{"formula": "the gas-phase dissociative electron attachment e⁻ + NBr3 → NBr2 + Br⁻", "xc": "ωB97M-V//ωB97X-D3(BJ)", "remark": "not checked against measurements", "reaction threshold energy from thermochemistry at 0 K [eV]": -2.12}
{"formula": "indium gallium zinc oxide", "sg": "P2/m", "case": "Sn_{In}-V_{O} associate, ordered cation sublattice, sites In(6 O, d̄ = 2.19 Å) and O(3 In + 1 Zn, d̄ = 2.12 Å), M = 1 μB at q = +2 and 0 μB at q = +1", "xc": "HISS", "remark": "one charge is never the lowest (negative U); the pair isn't bound at some charges; such barriers missed their lab check, and real ones can be far lower", "classical thermal barrier for electron capture from the 1D configuration-coordinate model, starting charge state +2 [eV]": 0.05, "Marcus barrier for electron capture in charge state +2 [eV]": 0.02, "height of the crossing point above the initial-state minimum in the configuration coordinate diagram, hole capture at q = +1 [eV]": 0.44, "activation barrier for capture of a hole at charge +1, Marcus model [eV]": 0.46}
{"formula": "pristine Cu(100)", "case": "ordered monolayer of the alkyne C20H38 (R-C≡CH → RCC* + ½ H2, R = octadecyl), Γ = 3.94 molecules nm⁻², 1/cell", "xc": "r2SCAN+rVV10 on rev-vdW-DF2 geometries", "remark": "this kind of calculation missed its lab check; such changes were mostly too negative", "work function change upon coating [eV]": -1.59}
{"formula": "conversion of surface-bound WCl5 and AlH3Cl into surface-bound WHCl5 and AlH2Cl on W(110)", "xc": "harmonic transition-state theory on rev-vdW-DF2", "remark": "this method missed its lab check on barriers; the barrier may be far too high, as the path may not begin at the reactant's lowest pose; only an estimate, as no saddle converged", "log10 of the site-normalized forward rate constant in s⁻¹ at unit coverages, 200 °C": -6.4, "log10 of the site-normalized forward rate constant in s⁻¹ at unit coverages, 300 °C": -3.2, "log10 of the site-normalized forward rate constant in s⁻¹ at unit coverages, 400 °C": -0.8}